Calculated properties

Crystal  Symmetry  Case  Method  Remark  Result
ordered Ge0.4Si0.6  C2/m, No. 12  (001)-oriented surface, slab thickness 16.0 Å, H-passivated  LDA  -  ionization potential 4.5 eV
Pb3SeTe2  P-3m1  (10-10) surface, 7.9 Å film  LDA  -  conduction band minimum below the vacuum level 4.4 eV
monoclinic InGaO3  -  (100)-oriented surface, film thickness 19.1 Å  r2SCAN  -  ionization potential 6.9 eV
ordered Cd0.5Zn0.5O  Pmn2_1, No. 31  (100)-oriented surface, film thickness 5.1 Å  PBEsol  -  average nearest-neighbor distance ⟨dNN⟩ 1.962 Å; slab thickness d between the centres of the outermost atoms 3.589 Å; separation of the closest pair of atoms 1.872 Å
Ti3WTe6S2  -  2D form  revPBE  -  density of states within about 0.4 eV of the Fermi energy 0.677 states/eV per atom; degree of spin polarisation around EF -0.21 %; largest atomic spin magnetic moment 0.345 μB
ZrCl2 (zirconium chloride)  -  2D form  PBEsol+SOC  -  ionization potential 3.9 eV
B3 BeTe  -  (110)-oriented surface, film thickness 11.9 Å  LDA  -  ionization potential 5.5 eV
B2 CoFe  -  (110)-oriented surface, film thickness 6.0 Å  PBE  doubtful  density of states within about 0.2 eV of the Fermi energy 0.802 states/eV per atom